## Y2Fe3RuAs2P2 (space group C2)
mBEEF results
electronic DOS in a window of about ±0.4 eV centered on the Fermi energy: 0.394 states/eV per atom

## Hf2TiC3 (space group P-3m1, trigonal), phosphorus atom occupying a carbon lattice site (site 3 of 4), 1 out of 24
LDA results
electronic DOS in a window of about ±0.4 eV centered on the Fermi energy: 0.169 states/eV per atom

## NbW2Ge2Si4 (space group I4mm), (110) surface, 4.6 Å film
r²SCAN results
mean nearest-neighbor separation: 2.523 Å
slab thickness between the outermost nuclei: 3.186 Å
separation of the closest pair of atoms: 2.477 Å

## V5Mo (space group C2/m, monoclinic), (1 1 0) surface, 11.0 Å slab
r2SCAN+rVV10 results
work function φ: 4.00 eV

## HfCoGe (space group Pnma, orthorhombic), (0 0 1) surface, 7.1 Å slab
GGA-PBEsol results
surface formation energy: 2.66 J/m²

## Sn2NiF6 (space group P-3, trigonal), nanosheet, 1L nanosheet
rVV10 results
EA: 4.88 eV

## ordered Mg0.25Cd0.25Hg0.5Te (space group R3m, rhombohedral), (11-20) surface, 11.5 Å slab
HSE12 results
theoretical band gap Eg: 1.83 eV

## Pt7Sn (space group Fm-3m, cubic), iridium atom occupying a platinum lattice site (next to 12 Pt), 1 out of 28
r²SCAN results
unit-cell parameter a: 7.960 Å
mean dopant–neighbour distance over the 12 closest atoms: 2.793 Å
relative change in volume per atom: -0.251 %

## AgZn4 (space group C2/m, monoclinic), neutral zinc-on-silver antisite defect, 30-atom host supercell, Zn-rich regime
r2SCAN+D4 results
remark: doubtful: it includes the strain energy of another functional's geometry
E_f: 0.35 eV

## MgZr3Pt2PdIn2 (space group Amm2, orthorhombic)
GGA-PBEsol results
atomic volume: 18.8 Å3/atom

## NaCrF6 (space group R-3, rhombohedral)
HSE results
maximum local spin moment: 1.021 μ_B

## Zr2Cu2P3 (space group P-1), O substituting for P (next to 4 Cu and 3 Zr), 1 in 12
GAM results
remark: doubtful: it includes the strain energy of another functional's geometry
ΔE_sub: -1.66 eV

## Ti2NbCo3 (space group C2/c), Mn substituting for Nb, 1 in 4
GGA-PBEsol results
electronic DOS in a window of about ±0.4 eV centered on the Fermi energy: 0.803 states/eV per atom
spin polarisation in the vicinity of the Fermi level: 1.69 %
net μ_spin per cell: 0.993 μ_B
maximum local spin moment: 0.623 μ_B

## LaYO3 (space group C2/m, monoclinic)
HSE results
B0: 130 GPa

## ordered MoSe0.5S1.5 (space group Pm, monoclinic), nanosheet, N = 2 layers
LDA results
energy of cleavage: 0.35 J/m²

## KHI2 (space group I4/mcm, tetragonal)
PBEsol0 results
atomic volume: 33.6 Å3/atom

## ZrReSe4 (space group C2/m, monoclinic), nanosheet, 1L nanosheet
r2SCAN+rVV10 results
remark: doubtful: the cells may differ in a second way, such as a distortion that only some of them made, so their differences needn't come from the stated change
electronic DOS in a window of about ±0.2 eV centered on the Fermi energy: 0.455 states/eV per atom

## CaLaNi4Ge2 (space group P-6m2, hexagonal), (11-20) surface, 6.1 Å slab
GGA-PBEsol results
work function φ: 3.73 eV

## Co6NiCu3 (space group P3m1, trigonal)
EAM (force field) results
elastic modulus C44: 54.61 GPa
ν_VRH: 0.319

## TaV2N (space group C2/m, monoclinic)
r²SCAN results
formation energy per atom: -0.85 eV/atom

## Pt3Cu2 (space group R-3m, rhombohedral)
GGA-PBEsol results
elastic modulus C33: 363.6 GPa
elastic modulus C44: 59.11 GPa
ν_VRH: 0.340
vL (polycrystal): 4.549 km/s
transverse acoustic velocity vT in polycrystalline form: 2.238 km/s
θD from the mean sound velocity: 312.4 K

## FrSeO2F (space group P21/m, monoclinic), (0 1 0) surface, 16.5 Å slab
GGA-PBEsol results
remark: doubtful: the cell isn't fully relaxed
EA: 3.31 eV

## ordered Cd0.5Zn0.5S (space group Pmc21, orthorhombic), (1 1 0) surface, 3.4 Å slab
r²SCAN results
surface formation energy: 0.35 J/m²

## NbWMo2Se8 (space group Imm2, orthorhombic), neutral molybdenum-on-selenium antisite defect (site 4 of 4), 24-atom supercell
HLE17 results
electronic DOS in a window of about ±0.4 eV centered on the Fermi energy: 0.217 states/eV per atom